First-principles data

With r²SCAN+rVV10, we obtain for Ru (0001) on top of ZrSiO₄ (101) (zircon type) (remark: this method failed a lab check: a work of adhesion's change between two substrates) a separation work of 1.35 J m⁻², a work of adhesion (limited to the metal's work of cohesion) of 1.35 J m⁻² and an equilibrium wetting angle θ_eq of 126 °.